DFT results

Task: estimate the LDA result for Sr4O2TeSe in Amm2 (remark: doubtful: it includes the strain energy of another functional's geometry).
Answer: energy of mixing from Sr2OTe and Sr2OSe in the Cmcm structure 7.777 meV/atom